* Al-Ti compound Al2Ti (Cmmm), with the a axis shorter than b: r2SCAN + defect scattering theory (remark: not checked against measurements; it's magnetic in only some functionals) dilute-limit defect resistivity per at.% of excess Ti, compensated by Ti antisites on the Al 2b sublattice 23.4 μΩ·cm